Q: What does DFT-PBEsol give for the (11-20) surface of In2Ga2BAs5 (space group R3m) (4.0 Å film)?
A: The conduction band minimum below the vacuum level is 3.8 eV.

Q: What does DFT-HSE06 give for a tellurium dopant on a bromine site (TeBr) (next to 3 Pb) in a sheet of Pb2CaBr6 (1 in every 18 substituted) (remark: doubtful)?
A: The conduction band minimum below the vacuum level is 6.0 eV.

Task: estimate the DFT-r2SCAN result for the (100) HfBa2Se4 surface (space group I4/mmm) (film thickness 12.8 Å).
Answer: conduction band minimum below the vacuum level 3.6 eV

Q: What does DFT-r2SCAN give for an ultrathin sheet of ScSb3Se4Te2 (space group Cm) (1 layer thick) (remark: doubtful)?
A: The conduction band minimum below the vacuum level is 4.7 eV.